Calculated properties

Crystal  System  Functional  net spin within the atom's Voronoi cell [electrons]
rutile TiO$_2$  Fe$_{Ti}$, charge 0, spin 2, about D2h symmetry, nucleus: Ti with 6 O at 1.93 to 1.99 Å, 2.9 Å from the atom with the most spin, mean of 2 alike  DD-PBE0 on HSE06 geometries  0.014